Computed values

Compound	System	Theory	Remark	Outward z-displacement of MgF₄ at time 7.95 fs [Å]	Outward z-displacement of MgF₄ at time 15.8 fs [Å]	Outward z-displacement of MgF₄ at time 24.54 fs [Å]	Outward z-displacement of MgF₄ at time 34.27 fs [Å]	Outward z-displacement of MgF₄ at time 44.66 fs [Å]	Outward z-displacement of MgF₄ at time 57.92 fs [Å]
initially bare MgO(100), then modified (O replaced by 2 F: 11.4 per nm²)	recoil ejection of MgF4 from the surface, kick along the outward normal to the group MgF4 as a whole with ligands that it shared with its neighbours, which has 1 Mg-F and 7 F-Mg bonds to the surface and whose Mg lies 0.45 Å below the highest atom, 1.41 nm² cell at 0 K, one trajectory after a recoil of 23.88 eV	r2SCAN molecular dynamics	the fragment may still share charge with the slab where its flight was stopped	0.530	1.02	1.51	2.02	2.50	3.07